First-principles data

BaN (P-1) by r2SCAN+rVV10 → energy above hull 49 meV/atom, cohesive energy 4.17 eV/atom, states at Fermi level 0.52 per eV per atom, unenhanced Sommerfeld coefficient 2.46 mJ/(mol K²), density 4.29 g/cm³
AgCuZnGeTe4 (I-4) by r2SCAN+rVV10 → rms displacement at 298 K (Ge, c) 0.105 Å, rms displacement at 298 K (Ge, perpendicular to c) 0.108 Å, rms displacement at 298 K (Te, c) 0.112 Å, rms displacement at 298 K (Te, perpendicular to c) 0.116 Å
AgAuF4 (Fddd), 197Au Mössbauer spectrum by r²SCAN → quadrupole splitting (Au) -3.02 mm/s, field gradient Vzz (Au) -28.1 ×10²¹ V/m², field gradient's asymmetry (Au) 0.27
ScRhIrSn (I-4m2), 193Ir Mössbauer spectrum by r²SCAN → isomer shift against Ir metal (Ir) -0.29 mm/s, quadrupole splitting (Ir) 1.24 mm/s, field gradient Vzz (Ir) 8.03 ×10²¹ V/m², field gradient's asymmetry (Ir) 0.00
CaIr4As12 (Im-3) by r²SCAN → field gradient Vzz (Ir) -0.81 ×10²¹ V/m², field gradient's asymmetry (Ir) 0.00, quadrupole coupling size (Ir) 16.0 MHz, highest NQR line (Ir) 8.00 MHz
AuGa2/AlGaAs2(001) contact by r2SCAN with HSE06 band edges (remark: this method failed a lab check: a barrier's change between two contacts on one III–V crystal; this method failed a lab check: a barrier's change between two nitrides or other such compounds on Si or Ge) → electron barrier 1.11 eV, hole barrier 0.63 eV
CrNi4 (Immm) by r²SCAN → energy above hull 36 meV/atom, cohesive energy 4.38 eV/atom, states at Fermi level 1.21 per eV per atom, unenhanced Sommerfeld coefficient 14.25 mJ/(mol K²), density 8.69 g/cm³
Ba5Nb2O9(O2) (C2/c), electron transport by r2SCAN + SOC → highest power factor over relaxation time (300 K) 5.9 ×10¹⁰ W/(m K² s), highest power factor over relaxation time (600 K) 12 ×10¹⁰ W/(m K² s), highest power factor over relaxation time (900 K) 15 ×10¹⁰ W/(m K² s)
La2N (P-3m1) by r2SCAN+rVV10 → field gradient Vzz (La) -7.16 ×10²¹ V/m², field gradient's asymmetry (La) 0.02, quadrupole coupling size (La) 35.7 MHz, highest NQR line (La) 7.64 MHz, field gradient Vzz (N) 0.25 ×10²¹ V/m², field gradient's asymmetry (N) 0.94
K3NbSe4 (Pnma), Mn_Nb, growth conditions most conducive to defect formation by r2SCAN+rVV10 with HSE06 band edges (remark: further charges may be stable) → formation energy with Fermi level at valence band top (charge +2) 1.48 eV, formation energy with Fermi level at valence band top (charge 0) 0.77 eV, formation energy with Fermi level at valence band top (charge -1) 2.31 eV, formation energy with Fermi level at valence band top (charge -2) 4.50 eV, formation energy with Fermi level at valence band top (charge -3) 7.38 eV
a-SiO2/largely crystalline HfO2 stack with a dipole layer of WO_x by r²SCAN (remark: a learned potential made the glass) → threshold shift -0.324 V
Hf4FeSi (P4/mcc) by r²SCAN → mean spins by Hirshfeld partitioning (Fe) 1.86 μB
La2CoCuN (P4/mmm) by r2SCAN + SOC → magnetic anisotropy constant 0.013 MJ/m³, magnetic anisotropy energy 0.0081 meV per magnetic atom
insoluble anhydrite (CaSO4), Gd_Ca, growth conditions most conducive to defect formation by r2SCAN with HSE06 band edges → formation energy with Fermi level in mid gap 0.72 eV
cadmium(0001)/rock salt-type magnesium oxide (001) by r2SCAN+rVV10 → spacing 3.04 Å
GeI2 on BiTeBr by r2SCAN+rVV10 → interface dipole -0.036 eV